Calculations on BaAgF6 [No. 2] with HSE06 yield a calculated Eg (direct) of 2.26 eV.

With r²SCAN+U, we obtain for RbK2CeI6 [No. 146] a calculated Eg (direct) of 2.11 eV and a calculated electronic band gap Eg with SOC included of 2.04 eV.